{"formula": "B1 ZnO", "case": "(001) slab, slab thickness = 8.5 Å", "xc": "WC", "ionization potential (IP) [eV]": 5.2, "measured": "ZnO (P63mc): ionisation energy = 7.82 eV (photothreshold)"}